With MACE-MPA-0+D3(BJ) (machine-learned potential), we obtain for an ultrathin sheet of monoclinic CoC4N2H8O4 (space group C2/m) (2 layers) a cleavage energy of 0.47 J m⁻².
With B3LYP, we obtain for Rb2CaMgSb2 (space group P-4m2) a calculated width of the largest electronic gap close to EF of 2.190 eV and a calculated occupied-unoccupied gap of 2.190 eV.
With r2SCAN+rVV10, we obtain for tetragonal In2Mg4N (space group I4_1/amd) a cell volume per atom of 18.0 Å^3/atom.
With DFT (PBEsol), we obtain for a neutral Si monovacancy (V_Si) in tetragonal Ag2CaGeSi (space group I4mm) (25-atom cell, from the pure elements) an E_f of 1.31 eV.
With HSE06 hybrid DFT, we obtain for the (100) face of tetragonal thorium nitride chloride (ThNCl) (space group P4/nmm) (12.1 Å film) an average nearest-neighbor distance of 2.537 angstrom, a film thickness (nucleus to nucleus) of 10.24 angstrom and a closest atom–atom distance of 2.213 angstrom.
Calculations on the (111) surface of Cs2CeI6 (space group Fm-3m) (13.6 Å film) with HSE06 hybrid DFT yield a calculated minimum direct band gap of 1.975 eV.
Calculations on a neutral S antisite on the Pb site (S_Pb) (site 2 of 3) in triclinic SnPb3SSe3 (space group P1) (32-atom cell, from the pure elements) with r2SCAN meta-GGA yield an E_f of 2.25 eV.
Calculations on hexagonal Cr4GeC2As (space group P-6m2) with HSE06 hybrid DFT yield a density of electronic states g(E) within roughly 0.4 eV on either side of the Fermi level of 0.215 states/eV per atom, a spin polarization near EF of -2.59 % and a largest local magnetic moment (spin contribution) of 2.841 μB.